Computed values

formula  symmetry  system  method  remark  result
monoclinic PtS2O8  C2/m  -  r2SCAN+rVV10  doubtful  orientationally averaged effective hole mass (harmonic average) 4.235 m₀
LiNbO3-type magnesium titanium trioxide  R3c  +2% equibiaxial strain in (0001), other strain components zero  DFT-PBEsol  -  orientationally averaged effective hole mass (harmonic average) 2.109 m₀; energy difference ΔE with respect to the unstrained lattice 10.75 meV/atom; half-trace of the in-plane stress tensor (compression negative) 8.096 GPa
LiCd2AlTe4  I-42m  -  DFT-PBEsol  -  orientationally averaged effective hole mass (harmonic average) 0.305 m₀; G_Hill 13.29 GPa; Hill-averaged Young's modulus 35.35 GPa; second-order elastic constant C11 46.67 GPa; second-order elastic constant C12 27.41 GPa
tetragonal RbF5  I4_1/amd  fixed KF5 cell  DFT (r2SCAN)  doubtful  orientationally averaged effective hole mass (harmonic average) 0.441 m₀
hydrogen bromide phase III  -  biaxial ε∥ = -1.2%, (001) plane  r2SCAN+D3(BJ)  -  orientationally averaged effective hole mass (harmonic average) 1.182 m₀; energy difference ΔE with respect to the unstrained lattice 0.355 meV/atom; half-trace of the in-plane stress tensor (compression negative) -0.148 GPa
rhombohedral LaFAt2  R3m  -  r2SCAN+D3(BJ)  -  orientationally averaged effective hole mass (harmonic average) 0.557 m₀; G_Hill 13.11 GPa; Hill-averaged Young's modulus 33.79 GPa; second-order elastic constant C11 73.50 GPa; second-order elastic constant C12 30.55 GPa
orthorhombic BeHgZn3Se5  Imm2  -  DFT-PBEsol  -  orientationally averaged effective hole mass (harmonic average) 0.215 m₀; G_Hill 27.26 GPa; Hill-averaged Young's modulus 71.75 GPa; νH 0.316; longitudinal wave velocity of the polycrystalline aggregate 4.134 km/s
orthorhombic VOBr3  Aem2  -  r2SCAN+D3(BJ)  doubtful  orientationally averaged effective hole mass (harmonic average) 1.914 m₀
monoclinic HgZn3SSe3  Cm  biaxial ε∥ = +1.2%, (001) plane  DFT (r2SCAN)  -  orientationally averaged effective hole mass (harmonic average) 0.261 m₀; energy difference ΔE with respect to the unstrained lattice 1.653 meV/atom; half-trace of the in-plane stress tensor (compression negative) 1.042 GPa
stibnite-type bismuth sulphide  -  biaxial ε∥ = +1.5%, (100) plane  r2SCAN+D3(BJ)  -  orientationally averaged effective hole mass (harmonic average) 1.609 m₀; energy difference ΔE with respect to the unstrained lattice 2.946 meV/atom; half-trace of the in-plane stress tensor (compression negative) 1.268 GPa
Ga2Si2O7  C2/m  -  DFT (LDA)  -  orientationally averaged effective hole mass (harmonic average) 1.529 m₀
C9H5N  P-1  -1.5% biaxial strain in the (001) plane  AK13  -  orientationally averaged effective hole mass (harmonic average) 8.258 m₀
rhombohedral C3H12InN  R3m  -  MVS  doubtful  orientationally averaged effective hole mass (harmonic average) 2.417 m₀
Pb3CdSnTe5  R3m  +1.6% biaxial strain in the (0001) plane  DFT (r2SCAN)  -  orientationally averaged effective hole mass (harmonic average) 0.201 m₀; energy difference ΔE with respect to the unstrained lattice 3.306 meV/atom; half-trace of the in-plane stress tensor (compression negative) 1.014 GPa
La2WO6  Pmn21  -0.75% biaxial strain in the (001) plane  optB88-vdW  -  orientationally averaged effective hole mass (harmonic average) 3.055 m₀; energy difference ΔE with respect to the unstrained lattice 1.100 meV/atom; half-trace of the in-plane stress tensor (compression negative) -1.503 GPa
rhombohedral RaSrSTe  R3m  fixed BaSrSTe cell  MS1  -  orientationally averaged effective hole mass (harmonic average) 0.536 m₀